Simulation summary

formula  symmetry  case  functional  remark  result  expt.
rock salt LiCl  Fm-3m  -  rev-vdW-DF2  -  ΔEf -2.01 eV per atom  formation enthalpy = -408.4 kJ/mol, or -2.116 eV/atom (cubic, 298 K)
SnSTe  P3m1  at 2 GPa  vdW-DF-cx  -  density of states N(E) averaged over approximately EF ± 0.4 eV 0.406 states/eV per atom  -
HfZr5N6  Cm  -2.4% biaxial strain in the (001) plane  PET-MAD-S 1.6 (machine-learned potential)  -  E(ε) − E(0) 23.78 meV/atom; average in-plane stress (tensile positive) -13.79 GPa  -
ordered W0.5Mo0.5O3  P4/nmm  -1% (001) biaxial strain  r2SCAN meta-GGA  -  volume per atom 14.0 A^3/atom  -
Mg4SSe3  R3m  -  r2SCAN+D3(BJ)+SOC  -  volume per atom 24.9 A^3/atom  -
Mo2SeS3  -  sheet, -1.2% uniaxial strain along a shortest lattice vector  DFT (PBE)  -  me* 0.53 m_e  -
TaReS4  P-6m2  at 1 GPa  rVV10  -  density of states N(E) averaged over approximately EF ± 0.2 eV 0.742 states/eV per atom  -
CaMg2Sb2  P-3m1  ε_[1-100] = +2.4%, uniaxial  DFT (PBE)  -  lowest zone-center optical phonon frequency (negative if imaginary) 73.10 cm-1  -
NbMo3C2N2  Pmm2  -  PET-MAD-S 1.6 (machine-learned potential)  -  G_Hill 167.7 GPa; polycrystalline Young's modulus (Hill) 416.8 GPa  -
ordered Hf0.75Ti0.25N  I4/mmm  under biaxial strain of +2.4% in the (001) plane, other dimensions fixed  PET-MAD-S 1.6 (machine-learned potential)  -  E(ε) − E(0) 22.55 meV/atom; average in-plane stress (tensile positive) 12.56 GPa  -
PbTiCSn  P3m1  -  DFT (PBE)  -  ρ_calc 7.458 g/cm^3; average nearest-neighbor distance 2.286 angstrom; unit-cell parameter a 3.503 angstrom; c lattice constant 8.084 angstrom; mean radius of the first coordination shell around the titanium site 1.962 angstrom  -
rutile HfO2  -  +1.5% (001) biaxial strain  PET-OMat-S (machine-learned potential)  -  lowest zone-center optical phonon frequency (negative if imaginary) 94.61 cm-1  -
Bi2RuFeO6  R3  -  PET-OMat-S (machine-learned potential)  -  lowest zone-center optical phonon frequency (negative if imaginary) 84.90 cm-1  -
rhombohedral graphite (C)  R-3m  +1.5% biaxial strain in the (0001) plane  rev-vdW-DF2  without LO-TO splitting  highest-frequency Γ mode without LO–TO splitting 1466 cm-1  unstrained C (diamond, Fd-3m): highest zone-centre phonon = 1332 cm⁻¹ (single crystal, Raman)
ordered Zr0.5Ti4.5Ge3  Amm2  -1.6% (010) biaxial strain  DFT (PBEsol)  -  volume per atom 15.7 A^3/atom  -
HfTi2SiO8  C2/m  -1% (001) biaxial strain  DFT (PBE)  -  mh* (harmonic average over directions) 2.861 m_e; E(ε) − E(0) 2.512 meV/atom; average in-plane stress (tensile positive) -3.620 GPa  -
Zr2TiVSi4  Pmm2  at 9 GPa  AM05  -  calculated band gap 0.00 eV  -
LaScIr4  F-43m  -  PET-OMat-S (machine-learned potential)  -  G_Hill 60.14 GPa; polycrystalline Young's modulus (Hill) 163.0 GPa; stiffness matrix element C11 248.6 GPa; stiffness matrix element C12 157.2 GPa; stiffness matrix element C44 72.26 GPa  -
ordered GaSe0.5S0.5  P6_3mc  -  PBE+D3(BJ)  -  volume per atom 23.0 A^3/atom  -
Na2TaNbO6  R-3  ε_[0001] = -3%, uniaxial  DFT-LDA  doubtful  mh* (harmonic average over directions) 3.876 m_e  -
CdPb6Se2Te5  R3m  -  DFT-LDA  -  ΔEf -0.18 eV per atom  -
SnSeTe  -  2D slab  r2SCAN meta-GGA  -  density of states N(E) averaged over approximately EF ± 0.2 eV 0.696 states/eV per atom  -
tetragonal PbTiO3  P4mm  -1% biaxial strain in the (110) plane  GW (G0W0 from PBE)  -  calculated smallest direct gap 3.855 eV  -
TaVNbCN2  Amm2  under biaxial strain of +3% in the (010) plane, other dimensions fixed  r2SCAN meta-GGA  -  calculated band gap 0.00 eV  -